Within RPBE ΔSCF on r2SCAN+rVV10 geometries, a surface W atom (bonded to O and 10 W, and to N of the adsorbate; 1.0 Å below the adsorbate-free surface's top heavy atom) beside the adsorbed product of the step SiH3(NiPr2) → SiH3* + NiPr2* on W(110), with half a layer of O in threefold hollows (2×1) (coverage 0.88 per nm²) (remark: its lab check passed, but had no case like this; the product may have lower forms) is found to have a W 4f7/2 binding energy (referenced to the Fermi level, calibrated to one measured line) of 31.70 eV and a W 4f7/2 relative binding energy (substrate line set to zero) of 0.31 eV.
Within HSE06 hybrid DFT, a complex of hafnium substituting for lanthanum and zirconium substituting for lanthanum in A-lanthanum sesquioxide (energetically preferred configuration in each charge state) (remark: the supercell may bias an open shell's anisotropy; not checked against measurements) is found to have an algebraically smallest eigenvalue of P_ij, the elastic dipole tensor, in the -1 charge state with E_F at the valence-band edge (positive if the crystal expands) of -14.6 eV, an intermediate principal double-force moment of the defect (elastic dipole, positive = expansive), charge -1, Fermi level at the top of the valence band of -3.9 eV and a largest eigenvalue of the defect force-dipole tensor at charge -1, with the Fermi level at the valence band edge (positive when the defect expands the lattice) of -2.5 eV.